DFT results

We ran HSE06 on Se replacing As in Cu₆Zn₃As₄S₁₂ [R3, #146] (site 9b at 0.16 0.12 1.0) and found that its donor level (0/+1) above E_v is 0.28 eV, its donor level (0/+1) below E_c is 1.36 eV, its acceptor level (-1/0) above E_v is 0.64 eV, its acceptor level (-1/0) below E_c is 0.99 eV, its transition level (-3/-1) above E_v is 1.47 eV and its transition level (-3/-1) below E_c is 0.17 eV.
We ran HSE06 on H diffusing interstitially in CdTe (cadmium telluride) (+1 charge state) and found that its 3D migration barrier is 0.63 eV.
We ran HSE06 on interstitial O in β-Si3N4 [P63/m] (remark: the host may rearrange around O_i(-2)) and found that its metastable double acceptor level (-2/-1) above E_v is 2.41 eV and its metastable double acceptor level (-2/-1) below E_c is 3.36 eV.
When Co replacing Zr in La₂Zr₂O₇ (lanthanum zirconate) [Fd3̄m, #227] is calculated with r²SCAN with HSE06 band edges (remark: further charges may be stable), the acceptor level (-1/0) above E_v is 2.08 eV, the acceptor level (-1/0) below E_c is 3.52 eV, the double acceptor level (-2/-1) above E_v is 2.82 eV, the double acceptor level (-2/-1) below E_c is 2.79 eV, the triple acceptor level (-3/-2) above E_v is 4.80 eV and the triple acceptor level (-3/-2) below E_c is 0.80 eV.
We ran r2SCAN on a neutral Ge vacancy in orthorhombic molybdenum digermanide (site 4c at 0.14 0.25 0.46, Ge-rich) and found that its formation energy before geometry optimization is 2.95 eV and its change in net magnetisation is 0.0 Bohr magnetons.
When the (001) surface of MgHg4S5 [I-4m2] (ending in half a plane of Hg over S, Hg, S and Mg, from the bulk band edges) is calculated with HSE06, the ionization energy is 5.95 eV.
When Ge on Y's site next to interstitial H in cubic Y2O3 [Ia-3] is calculated with PBE0 (remark: some electrons of Ge_Y–H_i(-4) may be the host's own; some electrons of Ge_Y(-3) may be the host's own), the E_bind for (Ge(Y)-Hᵢ)⁻⁴ from Ge(Y)⁻³ + Hᵢ⁻¹ (positive if bound) is -0.70 eV.
When a random substitutional alloy of Ge₀.₀₇₅Zr₀.₉₂₅O₂ [P2₁/c, #14] is calculated with HSE06, the calculated band gap E_g is 5.15 eV.